Computed values

r²SCAN gives RbGeBi (P63mc) a volume per atom of 36 Å^3/atom.
r²SCAN predicts that Si13C (Imm2) has an a-axis length of 3.732 angstrom, a unit cell dimension b of 26.30 angstrom, a lattice parameter c of 5.275 angstrom, a ρ of 2.419 g/cm3 and a mean nearest-neighbour distance of 2.224 angstrom.
PET-OMAD-S (machine-learned potential) gives HfGeSi2O8 (P3) (remark: without LO-TO splitting) a highest-frequency Γ mode without LO–TO splitting of 1165 cm^-1.
PBEsol predicts that Pt7Pd (Fm-3m) has a frequency of the lowest Γ-point optical mode (negative values denote imaginary frequencies) of 95.29 cm^-1.
r²SCAN+D3(BJ) gives C4HN5 (P21/c) an electron effective mass of 2.51 mₑ.
PBEsol+DMFT predicts that TiTe3Se (Ama2) (using the HfTe3Se cell parameters) has a maximum long-time d-shell magnetic moment in the paramagnetic phase of 0.122 μB, a maximum instantaneous local moment of a d shell of 1.565 μB and a QP mass enhancement of 1.117.
r²SCAN gives FrCs3H4O4 (P1) (P1 atomic arrangement with 40% mixed pairs) a volume per atom of 19 Å^3/atom.
PBEsol predicts that LaSeBr (Pnma) has an electron effective mass of 0.90 mₑ.
PET-OMat-S (machine-learned potential) predicts that GdCoGe3 (I4mm) has a volume per atom of 18 Å^3/atom.
PET-OMAD-S (machine-learned potential) predicts that Nb2Ga (I4/mmm) has a bulk elastic modulus of 151 GPa.
LAK predicts that Cu4Al (R-3m) has a density of electronic states g(E) within roughly 0.2 eV on either side of the Fermi level of 0.301 states/eV per atom.
HSE06 gives BaSrHfS4 (Cmmm) a volume per atom of 27 Å^3/atom.
HSE06+BSE gives N (P-1) an electron–hole binding energy of the lowest direct excitonic state of 5.916 eV, an energy of the first bright exciton of 7.550 eV and a BSE refractive index at 589 nm of 1.414. In experiments on N2 (solid), the refractive index is 1.22 (4 K).
LDA gives Cu3AsS4 (Amm2) a calculated E_gap of 0.0 eV. When Cu3AsS4 (phase not stated) is measured, the band gap is 1.24 eV (298 K).
HSE06 gives Ta3NbO10 (Cm) (+0.8% biaxial strain in the (001) plane) a calculated direct gap E_g,dir of 3.285 eV, an E_strained − E_unstrained of 2.794 meV atom⁻¹ and a ⟨σ_∥⟩ (tension positive) of 4.294 GPa.
r²SCAN predicts that Au8In (I4/mmm) (-2.25% uniaxial strain along [110], other dimensions held) has a mean nearest-neighbour distance of 2.889 angstrom, a d_min(In–first shell) of 2.891 angstrom and a largest In–ligand distance in the first coordination shell of 2.946 angstrom.